Simulation summary

Pnma P2O5(100) on R3m BaTiO3(11-20) / r²SCAN+rVV10 with HSE06 band edges / valence-band edge of P2O5 above that of BaTiO3 -2.13 eV / conduction-band edge of P2O5 above that of BaTiO3 1.81 eV
tetragonal CuGaSe2 (101)/tetragonal ZnSnP2 (101) stack, coincidence cell 2 / r²SCAN+rVV10 (remark: this method missed its lab check) / valence-band edge of CuGaSe2 above that of ZnSnP2 0.03 eV / conduction-band edge of CuGaSe2 above that of ZnSnP2 -0.69 eV